Compound	Case	Theory	Remark	Length of the shortest adsorbate-to-surface Ta-N bond [angstrom]
Ta(NtBu)(NEt2)3 adsorbed on bare cubic TaN(100), distorted	coverage 0.43 per nm², intact	rev-vdW-DF2	the thin slab distorts; the surface is metastable, as it has a lower form	1.93